Calculated properties

- isolated Sn atom adsorbed on the clean α-Al2O3(0001) surface: GGA-PBEsol (remark: the same calculation in r2SCAN+rVV10 missed its lab check on barriers) lowest hopping diffusion barrier 0.382 eV
- gaseous Nb(SiMe3)F4, name: tetrafluoro(trimethylsilyl)niobium: G0W0@ωB97X-D3(BJ)//ωB97X-D3(BJ) (remark: not checked against measurements) negative of the energy of occupied level 7 relative to vacuum, counted from the highest, degenerate levels grouped 14.7 eV, negative of the energy of occupied level 8 relative to vacuum, counted from the highest, degenerate levels grouped 14.7 eV, negative of the energy of occupied level 9 relative to vacuum, counted from the highest, degenerate levels grouped 14.8 eV, negative of the energy of occupied level 10 relative to vacuum, counted from the highest, degenerate levels grouped 14.9 eV, negative of the energy of occupied level 11 relative to vacuum, counted from the highest, degenerate levels grouped 15.2 eV, negative of the energy of occupied level 12 relative to vacuum, counted from the highest, degenerate levels grouped 15.3 eV
- amorphous Ga2O3, O atom (bonded to 3 Ga; 3.29 Å from the defect) at an O vacancy holding two H (charge +2; as one H on metal and a hydroxyl; the missing O was bonded to 3 Ga; nearest metals Ga at 1.7 Å, Ga at 2.1 Å, Ga at 2.9 Å, Ga at 3.3 Å and Ga at 3.4 Å): r²SCAN (remark: not checked against measurements; a learned potential made the glass; without the cell's charged background, about 0.2 eV higher per unit of positive charge; with the core hole its sign may differ) ΔE_B(O 1s, initial state) with respect to the pristine-film O average 0.16 eV, initial-state O 1s core-level binding energy shift relative to the same atom in the defect-free structure 0.12 eV
- amorphous In-Ga-Zn oxide (In:Ga:Zn = 4:1:1), In atom (bonded to 6 O; to 5 O without the defect; 3.92 Å from the defect) at an O vacancy (charge 0; the missing O was bonded to 4 In; nearest metals In at 1.9 Å, In at 2.2 Å, In at 2.3 Å, In at 2.7 Å and In at 3.9 Å): r²SCAN (remark: not checked against measurements; a learned potential made the glass; with the core hole its sign may differ) ΔE_B(In 1s, initial state) with respect to the pristine-film In average 0.10 eV, initial-state In 1s core-level binding energy shift relative to the same atom in the defect-free structure 0.00 eV
- H-occupied O vacancy in amorphous In-Sb oxide with In:Sb = 5:1, In–H–In bridge in charge state -1, bonds of 1.79 and 1.89 Å, min. H···O separation 2.44 Å: r²SCAN (remark: a learned potential made the glass; this method's wavenumbers just missed their lab check) frequency of the highest harmonic H mode 1707 1/cm, Bader charge on H -0.45 e
- addition of F⁻ to aqueous [CeF4(H2O)3]⁻, giving [CeF5]²⁻ with release of 3 H2O: r²SCAN-D4/SMD//B3LYP-D4 with no outer waters (remark: the same calculation in ωB97M-V/SMD missed its lab check; the method's mean absolute error on like measurements is 10.1 log units; Ce's f orbital was held fixed, which can move it by several kJ/mol) binding constant expressed as log10 K at 25 °C 11.4
- clean CoSi2(111) surface with Si–Co–Si trilayer termination, surface Co atom (bonded to 5 Si, and to O of the adsorbate; 0.5 Å below the adsorbate-free surface's top heavy atom) beside reacted RuO4 (split into O3Ru (on Co and Si) and O (on Co and Si)), 0.91 nm⁻² coverage: r²SCAN ΔSCF on r²SCAN+rVV10 geometries (remark: its lab check passed, but had no case like this; its calibration, in a metal, may not carry over; other products may be lower) Co 2p3/2 BE (vs. E_F, one-point calibration to experiment) 778.18 eV
- the reaction Ru(dmbd)(CO)3* → Ru(CH3C(CH)C(CH2)CH3)(CO)3* + H* on Ru(10-15), dmbd: 2,3-dimethylbutadiene: harmonic transition-state theory on rev-vdW-DF2 (remark: this method missed its lab check on barriers; it probably has a faster way to split) log10 of the forward rate coefficient in s⁻¹ at 200 °C 8.2, log10 of the forward rate coefficient in s⁻¹ at 300 °C 9.1, log10 of the forward rate coefficient in s⁻¹ at 400 °C 9.8, log10 of the reverse rate coefficient in s⁻¹ per surface site at 300 °C, for unit coverages of the reacting species 0.4
- a-Si3N4 (4.3 F nm⁻², 4.3 NH nm⁻²), etch step (*N)3SiF + H(g) → (*N)2SiHF + *N• (H• breaking the Si-N back bond, from the Si side), site Si initially bonded to F (1.58 Å), N (1.73 Å), N (1.77 Å) and N (1.80 Å), breaking the 1.80 Å bond, 1.16 nm² cell: r²SCAN+rVV10 (remark: one patch of a glass that a learned potential made; one site of one small amorphous model; the surface is metastable, as it has a lower form) pre-reaction highest occupied energy level of the slab with respect to vacuum -6.24 eV, position of the slab's lowest empty level prior to reaction, with the vacuum level set to zero -2.20 eV, Δμ_z per cell (TS − initial surface, z pointing out of the surface) -0.03 e Å, Hirshfeld (stockholder) charge of the reacting nitrogen atom in the activated complex -0.28 e
- amorphous Ga-Zn oxide (Ga:Zn = 1:1), O atom (of a hydroxyl; neighbours Zn at 1.99 Å (which has 4 O), Zn at 2.03 Å (4 O), Zn at 2.10 Å (4 O); H at 1.007 Å; 1.01 Å from the defect) at interstitial H (charge -1; as a hydroxyl; nearest metals Zn at 2.4 Å, Zn at 2.4 Å, Zn at 2.5 Å, Zn at 2.6 Å and Ga at 2.7 Å): HSE06 ΔSCF on r²SCAN geometries (remark: a learned potential made the glass; metals trap two of the electrons; includes a lasting rearrangement of the glass; without the cell's charged background, about 0.2 eV higher per unit of positive charge) O 1s core-level binding energy shift relative to the O average in the defect-free film 0.85 eV
- a bilayer of GaSe-type In2SeTe (Te-In-In-Se from the bottom) on GaSe-type In2SeTe (Se-In-In-Te from the bottom) in AbbA CbbC stacking, sites lettered from the bottom, anions in capitals: optB86b-vdW (remark: not checked against measurements; sensitive to the choice of valence shells) E − E(AbbA BaaB) 4.10 meV per unit cell, interlayer spacing d (between the facing atomic planes) 3.255 Å
- tin-doped HfO2, orthorhombic, space group Pbcn (No. 60), 6.25% cation-site doping, Hf30Sn2O64 SQS supercell, one configuration, matched to the polar phase's (001) plane at +2% biaxial strain, own lowest-energy orientation: GGA-PBEsol (remark: not checked against measurements) minimum pseudocubic lattice parameter 5.117 Å, pseudocubic lattice parameter b_pc, with a_pc ≤ b_pc ≤ c_pc 5.339 Å, max(a_pc, b_pc, c_pc) 5.521 Å
- Ge–O bond breaking by HF(aq) in the oxide of SiGe modeled as a Ge(OH)3-OSiH3 cluster, no further explicit waters, etchant at 1 mol/L, associative path: ωB97M-V/C-PCM//B3LYP-D4 (remark: this method missed its lab check) G(reactant complex) − G(separated reactants) at 25 °C 7.7 kJ mol⁻¹, G_rel of the Ge–F bond-forming, H-transfer transition state TS1 (25 °C, zero at separated reactants) 70.7 kJ mol⁻¹, free-energy difference at 25 °C (first intermediate, an adduct, minus separated reactants) -10.5 kJ mol⁻¹, ΔG of TS2 vs. separated reactants (H transfer, 25 °C) 68.9 kJ mol⁻¹, ΔG(separated reactants → adduct Int2) at 25 °C 7.3 kJ mol⁻¹, G(TS3, Ge-O breaking) − ΣG(isolated reactants) at 25 °C 6.0 kJ mol⁻¹
- ZnTe (F-43m), interstitial Pt: r²SCAN+rVV10 with HSE06 band edges (remark: a lower state may be missing; such peaks were too low in GaN) peak photon energy emitted if electron capture by the +1 charge state is radiative 1.89 eV
- Si2Cl6* → SiCl2SiCl3* + Cl* on Ni/Si-terminated NiSi(111) with 1.7 preadsorbed CH2CHCH2 per nm², cell cross-section 1.16 nm^2: harmonic transition-state theory on RPBE//rev-vdW-DF2 (remark: may be too fast, as any rise to the separated fragments isn't counted; the reactant is unbound in this method, so this means little) log10 of the forward rate coefficient in s⁻¹ at 200 °C 0.9, log10 of the forward rate coefficient in s⁻¹ at 300 °C 3.0, log10 of the forward rate coefficient in s⁻¹ at 400 °C 4.4
- clean Ta(110), ordered monolayer of the phosphonic acid C10H6F17O3P (R-PO(OH)2 → RPO3* + H2, R = 1H,1H,2H,2H-perfluorodecyl), 3.72 molecules per square nanometre, with 2 in the computational cell: rev-vdW-DF2 (remark: this kind of calculation missed its lab check; such tilts were far too large) average tail tilt angle from the surface normal 7 deg
- second intermediate in the aqueous cleavage of the Si-N bond of Si(NH2)2-NH in the ring Si(NH2)2NH(SiH2NH)3 (a cluster model of silicon nitride) by water, 3 further explicit waters, in pure water, associative path; at this point: adduct: ωB97M-V/SMD//B3LYP-D4 Wiberg bond index of the Si–N bond to the leaving group 0.45, net atomic charge of the silicon centre from intrinsic atomic orbitals 1.74 e, intrinsic atomic orbital (IAO) charge of the departing nitrogen -0.96 e, Wiberg bond order of the new Si–O bond 0.76
- decomposition of SiClI* into SiI* and Cl* over the Mo/Si-terminated (110) facet of MoSi2 in its tetragonal phase: optB88-vdW//rev-vdW-DF2 (remark: the same calculation in rev-vdW-DF2 missed its lab check) reaction barrier measured from the adsorbed reactant 0.43 eV
- HfO2:Na (Pca2₁, 6.25% cation-site substitution, 4.69% of O sites vacant for charge balance), zero external stress, one Hf30Na2O61 SQS supercell, one domain, index 1 for the long axis and 3 for the polar axis, pointing along P relative to fluorite: r²SCAN+rVV10 (remark: not checked against measurements; functionals disagree widely) piezoelectric tensor component e33 0.06 C/m2
- amorphous indium gallium zinc oxide with an atomic ratio of In:Ga:Zn = 3:2:1, O atom (bonded to 4 In; 2.98 Å from the defect) at an O vacancy holding two H (charge +2; as one H on metal and a hydroxyl; the missing O was bonded to 3 In and 1 Ga; nearest metals In at 2.1 Å, In at 2.2 Å, Ga at 2.4 Å, In at 2.4 Å and Ga at 3.7 Å): LAK on r²SCAN geometries (remark: such values missed their lab check; a learned potential made the glass) oxygen-17 quadrupolar coupling C_Q -1.57 MHz
- Cu/Cu(111), single adatom at a B-type step with alternating Cu and Bi edge atoms: RPBE (remark: the same calculation in r2SCAN+rVV10 missed its lab check on barriers; the adatom is metastable, as it's lower once it enters or rearranges the surface; it may sink or react before it hops; the added element's arrangement is assumed) step-descent barrier by hopping, from the upper step edge 0.771 eV, Ehrlich–Schwoebel barrier for hopping (step-descent saddle energy minus terrace saddle energy) 0.705 eV
- baddeleyite-type hafnia, Mg–C defect pair (MgHf–CO), charge -1, spin 1/2, on the O site with 3 Hf at a mean 2.08 Å, about C1 symmetry, nucleus: O with 1 C at 1.39 Å, 1 Mg at 2.12 Å and 2 Hf at 2.22 to 2.72 Å, 1.39 Å from the atom with the most spin: HSE (remark: this charge is never the stable one) a_iso(¹⁷O) -14.6 MHz, electron–nuclear dipolar coupling constant T for ¹⁷O (A∥ = A_iso + 2T) -18.2 MHz, ¹⁷O quadrupolar coupling constant C_Q -8.39 MHz, EFG asymmetry (V_xx − V_yy)/V_zz 0.61, atomic spin population (Voronoi partitioning) 0.110 electrons, s contribution to the site's PAW-sphere spin magnetisation 0.002 electrons
- hydrogen interstitial defect in a-In-Nb-O, In/Nb = 5/1, mean of the values at the individual sites: HSE06 (relaxed in HSE06) (remark: a learned potential made the glass; not checked against measurements; some of its traps are shallow in r2SCAN, and may ionise in a larger cell) E_rel of OH next to two trapped electrons (charge -1, hydride taken as zero) -0.64 eV
- Ga diffusion along the Σ11 (113)[1-10] symmetric tilt grain boundary in fcc Rh: RPBE (remark: the same calculation in r2SCAN missed its lab check) total activation energy for diffusion along [1-10] 2.15 eV, total activation energy for diffusion along [33-2] 2.86 eV, minimum activation energy over directions, referenced to bulk diffusion -0.98 eV, lowest grain-boundary diffusion activation energy relative to bulk, including the segregation energy -1.14 eV